Crystal; Symmetry; Case; Method; Remark; Result
Ba2VN3; Cmce; point defect Mo_V, under the most favorable growth conditions for the defect; r²SCAN with HSE06 band edges; further charges may be stable; defect formation energy ΔH_D,q (q = 0, E_F = E_V) 0.40 eV
Na4AuSn; Fmmm; 197Au Mössbauer spectroscopy; r2SCAN; -; "Mössbauer quadrupole splitting of gold -3.88 mm/s; V_zz at the Au nucleus -36.5 ×10²¹ V/m²; asymmetry parameter η of the Au EFG tensor 0.13"
Y3Ir2; R-3c; 193Ir Mössbauer spectroscopy; r2SCAN; -; "Mössbauer quadrupole splitting of iridium -2.89 mm/s; V_zz at the Ir nucleus -18.7 ×10²¹ V/m²; asymmetry parameter η of the Ir EFG tensor 0.00"
Tl2CuCo3F12; P1; -; r²SCAN+U shifted to the HSE06 gap; -; direct optical absorption coefficient α at λ = 589 nm 14 per μm
ZrIr4Sn6; I-42m; 193Ir Mössbauer spectrum; r2SCAN; -; "Mössbauer quadrupole splitting of iridium -0.86 mm/s; V_zz at the Ir nucleus -5.49 ×10²¹ V/m²; asymmetry parameter η of the Ir EFG tensor 0.25"
YTe2; P4/nmm; -; r²SCAN+SOC; The undoped crystal's own electrons and holes change the coefficient by 10 μV/K or more up to 10²⁰ per cm³ at 300 K, up to 10²¹ at 600 K and up to 10²¹ at 900 K, and the second set's often at heavier doping and lower temperature too. Those values hang on the overlap, and on giving electrons and holes the same relaxation time. r2SCAN can close a real gap; intrinsic thermopower at 600 K 2 μV K⁻¹
rhombohedral germanium monotelluride; -; negative charge carriers (e⁻); HSE06+SOC; -; "S (600 K, doping 1e+18 cm⁻³) -518 μV K⁻¹; S (600 K, doping 1e+19 cm⁻³) -347 μV K⁻¹; S (600 K, doping 1e+20 cm⁻³) -190 μV K⁻¹; S (600 K, doping 1e+21 cm⁻³) -122 μV K⁻¹"
Cs3AuSe; P2_1/m; 197Au Mössbauer spectroscopy; r²SCAN+rVV10; -; "Mössbauer quadrupole splitting of gold -3.07 mm/s; V_zz at the Au nucleus -26.5 ×10²¹ V/m²; asymmetry parameter η of the Au EFG tensor 0.77"